Sc7P3 (P6_3mc), neutral Sc self-interstitial, supercell size: 40 atoms, chemical potential limit: Sc-rich; PBEsol; ΔEf 3.06 eV
Al3MnSc3Si2 (P31m), Si-site Ge, 1 in every 6 substituted; optB88-vdW (remark: not the ground state); density of electronic states g(E) within roughly 0.4 eV on either side of the Fermi level 0.520 states/eV per atom; electron spin polarization in an energy window around EF -44.08 %; total magnetic moment per cell 4.085 μB; largest atomic spin magnetic moment 1.634 μB
Nb2Ta3 (I4/mmm), Ta-site Hf (next to 4 Nb and 4 Ta), 1 in every 15 substituted; r²SCAN+D3(BJ)-ATM; density of electronic states g(E) within roughly 0.4 eV on either side of the Fermi level 1.325 states/eV per atom
double perovskite PtCoLa2O6, Co-site In, 1 in every 4 substituted; PBEsol; total magnetic moment per cell 8 μB; largest atomic spin magnetic moment 2.197 μB
Cu3AgGa4O8 (R-3m); PBEsol; formation energy -1.35 eV atom⁻¹
PtCo2Te4 (Fd-3m), neutral Te self-interstitial, 28 atoms per supercell; HSE06; density of electronic states g(E) within roughly 0.4 eV on either side of the Fermi level 0.253 states/eV per atom
HfZr3N4 (C2/m), C substituting for N (next to 1 Hf and 5 Zr), 25% C; LAK; density of electronic states g(E) within roughly 0.4 eV on either side of the Fermi level 0.273 states/eV per atom
PbSi5Ge6 (P3m1), Ge-site Bi (site 2 of 6), 1 in every 18 substituted; PET-OMat-S (machine-learned potential); substitution energy 0.61 eV
Cs5Br3I2 (C2/m), neutral Br vacancy (5-fold site), 30-atom cell, from the pure elements; r2SCAN; ΔEf 4.32 eV
Ba2F2BrI (P4mm), neutral Br-on-I antisite, 24 atoms per supercell; PBEsol; computed largest gap near EF 4.268 eV; computed HOMO-LUMO gap 4.268 eV
AlGa3P3Sb (Pmm2); HSE06; computed largest gap near EF 1.434 eV; computed HOMO-LUMO gap 1.434 eV
RuNa4H6 (R-3c), Ru-site Re, 1 in every 4 substituted; HSE06; computed HOMO-LUMO gap 1.562 eV; total magnetic moment per cell 1 μB; largest atomic spin magnetic moment 0.928 μB
BiInNi2O6 (R3); HSE06; density of electronic states g(E) within roughly 0.4 eV on either side of the Fermi level 0.278 states/eV per atom
(100) AgFrF5 surface (C2/m), t_film = 13.3 Å; r2SCAN; average nearest-neighbor distance 2.130 Å; z_max − z_min of the slab's atomic positions 11.44 Å; minimum interatomic distance 1.908 Å
Sc3Ni8In (P3m1); PBEsol; density of electronic states g(E) within roughly 0.4 eV on either side of the Fermi level 0.836 states/eV per atom
Ga5RuY (P4/mmm), neutral Ru-on-Y antisite, 28 atoms per supercell, pure elements as reference; PBEsol; ΔEf 4.28 eV